DFT results

formula; case; functional; remark; infrared intensity (per cell, field normal to the surface) [km/mol]
α-cristobalite SiO2(101) with a single-silanol density of 4.9 nm⁻²; "band of the Hf-Cl stretch of Cl bonded to Hf (the higher in wavenumber of 2 such; one mode per cell) at the reacting site after the step Ge-O-H* + HfCl4 → Ge-O-HfCl3* + HCl (earlier: GeCl4 binds at O-H and loses Cl as HCl, then H2O replaces the grafted group's Cl with OH, releasing HCl (three times)), supercell cross-section 1.6 nm²"; GGA-PBEsol; "not checked against measurements; the product may have lower forms; less sure, as it couples to atoms that were held"; 34